PBEsol+D3 run on monoclinic Al3Ga2InP6 (Cm) finished: calculated electronic band gap = 1.38 eV
HSE06@PBE run on W2SSe3 (P3m1) finished: calculated electronic band gap = 1.22 eV
GLLB-SC run on monoclinic Al3Ga2InN6 (Cm), applied [010]–[100] shear of +6.75% finished: calculated electronic band gap = 3.26 eV
PBE0@PBE run on HfSnO4 (Pnc2) finished: calculated electronic band gap = 5.55 eV